Computed values

| crystal | symmetry | system | method | remark | isotropic component of the ⁹¹Zr hyperfine tensor [MHz] |
|---|---|---|---|---|---|
| baddeleyite (ZrO$_{2}$) | - | point defect Os$_{Zr}$, charge +1, spin 3/2, about C1 symmetry, nucleus: Zr with 7 O at 2.04 to 2.35 Å, 3.38 Å from the atom with the most spin | DD-PBE0 on HSE06 geometries | hardly checked against measurements for such a metal; the isotropic part is numerically unsure by about 3 MHz; the isotropic part lacks core polarization | -5.81 |
| ordered Hf$_{0.5}$Zr$_{0.5}$O$_{2}$ | Pc, no. 7 | Y$_{Zr}$–H$_{i}$ center, polar orthorhombic phase, Hf and Zr in alternate (001) planes, charge -1, spin 1/2, about C1 symmetry, nucleus: Zr with 7 O at 2.11 to 2.28 Å and 1 H at 2.50 Å, with the most spin | HSE06 | hardly checked against measurements for such a metal; this charge is never the stable one; much of the isotropic part may be the PAW potential's error; the isotropic part is numerically unsure by about 3 MHz; the orbital term is left out, and may be large; the isotropic part lacks core polarization | 43.1 |